Computed values

Crystal	Space group	Case	Method	Mean nearest-neighbor separation [Å]	d_min(Ce–first shell) [Å]	Maximum first-shell bond length around cerium [Å]
orthorhombic CeNi4Si	Cmmm	+1.5% biaxial strain parallel to (001), zero out-of-plane strain	GGA-PBE	2.486	2.820	3.271